Computed values

Calculations on a Ga atom (bonded to 4 O at 1.78 to 1.92 Å) in amorphous oxide with a metal composition of In:Ga:Zn = 4:2:3 (quenched structure 4, no defects) with DFT (r2SCAN) (remark: such values missed their lab check; a learned potential made the glass) yield a C_Q (e²qQ/h) of ⁷¹Ga of -25.3 MHz and an asymmetry η_Q of the quadrupole coupling tensor of 0.56.
Calculations on a Ca-for-Ga substitution complexed with a N vacancy defect in gallium nitride (net magnetization 0 μB (q = +2), 1 μB (q = +1)) with hybrid DFT (HSE06) (remark: such barriers missed their lab check, and real ones can be far lower) yield a classical barrier to electron trapping by the defect in charge state +2, from configuration-coordinate curves of 0.59 eV, a nonradiative electron capture barrier in the Marcus approximation, charge state +2 before capture of 0.61 eV, a classical thermal barrier for hole capture from the 1D configuration-coordinate model, starting charge state +1 of 0.00 eV and an E_b (Marcus), hole capture, q = +1 of 0.00 eV.
Calculations on a Ta interstitial defect in silicon (charge +2, spin 3/2, about Td symmetry, nucleus: Si with 4 Si at 2.35 to 2.36 Å, 4.54 Å from the atom with the most spin, mean of 12 alike) with hybrid DFT (HSE06) (remark: sensitive to the k-mesh; the isotropic part lacks core polarization) yield a smallest-magnitude principal value of the ²⁹Si hyperfine tensor of -1.64 MHz, a ²⁹Si A-tensor principal component of second-largest magnitude of -1.88 MHz and a largest-magnitude principal component of A(²⁹Si) of -2.08 MHz.
Calculations on the reaction AlCl3* + TMEDA(g) → AlCl3(TMEDA)* (TMEDA = tetramethylethylenediamine) at a top Al atom (originally bonded to 3 O) on clean α-Al2O3(0001) (surface unit cell of 1.37 nm²) with ωB97M-V//r2SCAN+rVV10 (remark: not checked against measurements; a state may be metastable) yield a reaction energy for uptake of the ligand of 1.24 eV.
With CCSD(T)//PBE0-D3(BJ), we obtain for the gas-phase reaction Zn(NMe2)2 + H2O → Zn(NMe2)(OH) + HNMe2 (remark: not checked against measurements) a ΔrH(298 K) of -18.5 kJ/mol.
Calculations on interstitial H near the interface of SiO2 on Si(001) (model 2) (5.3 Å into the amorphous SiO2 from interface 1, bonded to 1 O at charge +1, bonded to 1 Si at charge -1, Fermi level at the VBM of Si, against H2 molecules) with hybrid DFT (HSE06) (remark: one site in one model; its depth differs with its charge; not checked against measurements) yield a formation energy of the defect with charge q = -1 of 2.70 eV.
With r2SCAN+rVV10, we obtain for AlMe3 adsorbed on bare GaAs(110) (coverage 0.74 per nm², intact) a shortest bond length between an Al atom of the adsorbate and an As atom of the surface of 2.53 angstrom, a shortest bond length between an C atom of the adsorbate and an Ga atom of the surface of 2.07 angstrom and a largest change in Al–C bond distance upon adsorption of 0.333 angstrom.
Calculations on gaseous MoO2(acac)2 (name: bis(acetylacetonato)dioxomolybdenum) with binary-encounter-Bethe (BEB) theory on Hartree-Fock orbitals with an ωB97M-V threshold (remark: not checked against measurements; Hartree-Fock's electronic state may differ from DFT's) yield a total electron impact ionisation cross-section at 10 eV of 0.224 Å², a total electron impact ionisation cross-section at 12 eV of 0.818 Å², a total electron impact ionisation cross-section at 15 eV of 2.53 Å², a total electron impact ionisation cross-section at 20 eV of 8.34 Å², a total electron impact ionisation cross-section at 30 eV of 18.7 Å² and a total electron impact ionisation cross-section at 50 eV of 28.7 Å².
With r2SCAN ΔSCF on HSE06 geometries, we obtain for a Zn atom (bonded to 5 O at 2.03 to 2.21 Å; 6.7 Å into the amorphous InGaZnO4 from the interface) in a stack of a-SiO2/a-InGaZnO4 stack (model 2) (remark: atoms' shifts narrowly missed their lab check; one small model of the interface) a Zn 2p XPS peak shift towards higher binding energy from the average position inside the amorphous InGaZnO4 of 0.07 eV.
With r2SCAN+rVV10, we obtain for the reaction Si-CH3 + HBr → Si-Br + CH4 of one molecule with one Si-CH3 bond in hydrogenated amorphous silicon carbonitride (a-SiCN:H, 39 at.% H, Si36N22C28H54 cell) (attack on Si bonded to 1 N and 3 C, cleaving one 1.88 Å bond to C that carries 3 H and 1 Si, at 106°, 112° and 116° to that bond, site chosen for low TS energy) (remark: this method missed its lab check on reaction energies; the glass is a bond-switching model) an energy of reaction (referenced to the free gas and pristine glass, with the byproduct desorbed to the gas phase, negative when favorable) of -1.12 eV.
With DD-PBE0 on HSE06 geometries, we obtain for a N-for-O substitution complexed with a H interstitial defect in α-quartz silica (charge +1, spin 1/2, about C1 symmetry, nucleus: O with 2 Si at 1.58 to 1.62 Å, 2.77 Å from the atom with the most spin) an isotropic part of the ¹⁷O hyperfine tensor of -0.69 MHz, an axial component of the ¹⁷O hyperfine tensor, (A∥ − A_iso)/2 of -3.09 MHz, an eQV_zz/h at the ¹⁷O nucleus of -5.68 MHz and an atomic spin population (Voronoi partitioning) of 0.014 electrons.
With transition-state theory on r2SCAN+rVV10, we obtain for one F atom on free-standing monolayer h-BN with a single B vacancy (remark: not checked against measurements; only between two bound sites, not for getting free; leaving the opening costs more; rough, by a factor of ten or more; no tunnelling) a log10 of the rate constant in s⁻¹ for crossing the barrier through the sheet from the landing site at 25 °C of -3.2, a log10 of the prefactor for crossing the barrier through the sheet in s⁻¹ (from where it lands, 25 °C) of 12.5, a log10 of the rate constant in s⁻¹ for crossing the barrier through the sheet from the landing site at 400 °C of 5.6 and a log10 of the prefactor for crossing the barrier through the sheet in s⁻¹ (from where it lands, 400 °C) of 12.5.
Calculations on the gas-phase dissociative electron attachment e⁻ + AlCpH → AlH⁻ + Cp with B2GP-PLYP-D3(BJ)//ωB97X-D3(BJ) (remark: not checked against measurements) yield a thermodynamic threshold energy at 0 K of 2.04 eV.
Calculations on As on Ge's site in alpha-GeSe in Pnma (in the growth that favours it most, with chemical potentials relative to the elements of -0.16 eV for As and 0 eV for Ge) with r2SCAN+rVV10 with HSE06 band edges (remark: not checked against measurements) yield a defect formation energy at the valence band maximum (q = +1) of 0.32 eV, a defect formation energy at the valence band maximum (q = 0) of 1.37 eV, a defect formation energy at the valence band maximum (q = -1) of 2.19 eV and a formation energy with the Fermi level at midgap of 1.00 eV.
Calculations on a Zn atom (neighbours O at 1.93, 1.97, 2.07 and 2.07 Å; nearest metal Ga at 2.87 Å; 1.84 Å from the defect) at an O vacancy (charge +1; the missing O was bonded to 2 Ga and 1 Zn; nearest metals Zn at 1.8 Å, Ga at 1.9 Å, Ga at 2.3 Å, Zn at 2.8 Å and Ga at 3.4 Å) in amorphous Ga-Zn oxide (Ga:Zn = 1:2) with HSE06 on r2SCAN geometries (remark: a learned potential made the glass; it may ionize in a larger cell; this form is never the stable one in HSE06) yield a s-orbital spin population in the atom's PAW sphere of 0.009 electrons, an α minus β p-electron population in the atom's PAW sphere of 0.007 electrons and a d-orbital spin population in the atom's PAW sphere of 0.007 electrons.
With ωB97M-V/SMD//B3LYP-D4, we obtain for the third transition state in the aqueous cleavage of the Si-N bond of Si(NH2)2F-NHSiH3 (a cluster model of silicon nitride) by HF2⁻ (2 further explicit waters, etchant at 1 mol/L, associative path; at this point: Si-F forms) a Wiberg index of the scissile Si–N bond to the leaving group of 0.67, an IAO partial charge of the central Si of 1.86 e, an IAO-derived partial atomic charge on the N being displaced of -1.21 e and a bond order (Wiberg) of the nascent Si–F bond of 0.17.